formula; space group; functional; CBM effective mass [m_0]
C16H16BFeP; P-1, No. 2; r2SCAN+rVV10; 17.00